First-principles data

TiGeO₄ (Cmmm) by G0W0 with spin-orbit coupling => calculated band gap Eg 3.19 eV
Fe5Pt4 (I4/mmm), (110) surface by RPBE => H adsorption energy (RPBE) -0.24 eV, S adsorption energy (RPBE) -1.50 eV, hydrogen adsorption energy minus sulfur adsorption energy calculated with the RPBE functional 1.25 eV
MgGeTeO₆ (P4₂nm) by HSEsol => heat of formation -1.75 eV/atom
Cu2InGaTe2Se2 (C2), (20-1) surface by r²SCAN+rVV10 => surface formation energy 0.47 J/m²
U3Zr5N8 (R-3m) by r2SCAN => average volume per atom 13.0 Å3/atom
Sc₅As₄Te (Immm), Brᵢ center by r2SCAN (remark: with the framework broken) => Br binding energy (one added atom) -2.96 eV
DyMn₆Sn₆ (P6/mmm) by r2SCAN => average volume per atom 19.3 Å3/atom
Zr2Zn2In (P4/mbm) by r2SCAN => average surface energy γ_avg of the Wulff particle 1.58 J/m², percentage area of the main crystallographic form in the equilibrium habit 31 %, flatness of the equilibrium crystal habit 1, elongation ratio of the Wulff shape 1.06, particle sphericity from the Wulff construction 0.96, E_f of a 5 nm nanoparticle -0.132 eV/atom
Cd2Ge2AsP3 (C2) by a search for surface states (r²SCAN) (remark: may differ on a face or cut of like energy) => calculated band gap of the surface at the semilocal level 0.80 eV
Mn3Ni9In3Al (Pm-3m) by r2SCAN => calculated band gap Eg 0.00 eV
Cs₂Bi₄Se₇ (P2₁/m), (311̄) surface plane by r2SCAN => surface formation energy 0.25 J/m²
BaInAlTe4 (I222) by r2SCAN => net magnetic moment μ 0.00 Bohr magnetons per atom
ErTiO₃Br (C2/m) by r2SCAN => mass density 6.16 g/cc, decomposition energy ΔEd (compound minus competing phases) -4 meV/atom
Pr₂MgSb₄ (P4̄m2), (113) surface plane by r²SCAN+rVV10 => surface formation energy 0.87 J/m²
CeNi2Sn2 (P4/nmm), (103) surface by r2SCAN => surface formation energy 1.17 J/m²
BaAu₂Bi₄ (P4₂/mnm), (210) surface plane by r²SCAN+rVV10 => surface formation energy 0.55 J/m²
ErPt2Cu (P4/mmm) by r2SCAN => heat of formation -0.95 eV/atom
Na₂Y₂B₂TeO₁₀ (P2₁/c) by r²SCAN+rVV10 => shear elastic modulus 47 GPa, Young's modulus (Y) 123 GPa
Zr₄SiAs (P4/mcc) by r2SCAN => net magnetic moment μ 0.00 Bohr magnetons per atom
Ca₃PbSe₄ (Pmmm) by r²SCAN+rVV10 => net magnetic moment μ 0.00 Bohr magnetons per atom
AgCuHgSnTe₄ (I4̄), Hᵢ center by a hydrogen-like model (on r²SCAN's band mass) (remark: a hydrogen-like estimate) => donor ionization energy 0.01 eV, deepest defect transition level, from the nearer of the VBM and CBM 0.01 eV
ScTaGe (P4/nmm), (001) surface by r2SCAN => WF 2.60 eV
Ag₃SnTe₄ (I4̄2m), neutral Va_Ag center by r2SCAN => ΔM_tot per vacancy 0.00 μB
GaAlSbAs (R3m) by r²SCAN+rVV10 => heat of formation -0.30 eV/atom
Sc3CrO6 (R-3), (21-31) surface by r²SCAN+U (remark: may be polar) => surface formation energy 1.56 J/m²
MgFe2Ti2Sn(PO4)6 (R3), (0001) surface by r²SCAN+U => surface formation energy 0.46 J/m²
ScSb3Te6 (R-3m), Fe on Sb's site by r²SCAN+rVV10, against HSE06's band edges => photon energy ħω_max at the maximum of the defect emission band 0.53 eV
CuHg₂BS₄ (I4̄) by r2SCAN => clamped-ion permittivity ε∞ computed with the r2SCAN functional 10.07
Co₂VGa (Fm3̄m) by r2SCAN => majority-minus-minority spin polarisation of the current 100 %, lowest Drude plasma frequency in any crystal direction 2.81 eV, maximum plasma frequency over all directions 2.81 eV, ρλ 22.6 10⁻¹⁶ Ω m², ρ0λ along the optimal transport axis 22.6 10⁻¹⁶ Ω m², ρλ along the worst axis 22.6 10⁻¹⁶ Ω m²
double perovskite strontium copper tellurate by r2SCAN => mass density 6.11 g/cc, decomposition energy ΔEd (compound minus competing phases) -3 meV/atom, energy of cohesion 4.71 eV/atom
La₄AgTe₃ (P2/c) by HSE06 => calculated band gap Eg 0.00 eV
cubic antiperovskite Ca₃SbN, temperature: 300 by PET-OMAD, anharmonic (SCPH), on a structure that the potential relaxed and DFT didn't => minimum static SCPH frequency in the supercell at room temperature with a machine-learning interatomic potential 57 cm⁻¹, static frequency of the softest cell-doubling mode at room temperature (SCPH, machine-learned potential) 72 cm⁻¹, static ω(Γ) of the lowest optical mode, if IR-active, at room temperature (SCPH, MLIP) 115 cm⁻¹, degree of anharmonicity at room temperature with zero-point vibrations included (SCPH, ML potential) 0.20, vibrational contribution to the free energy at room temperature by SCPH with a machine-learned force field (MLFF) -9.4 meV/atom, minimum T with no imaginary phonon modes (SCPH + MLIP) 0.0 K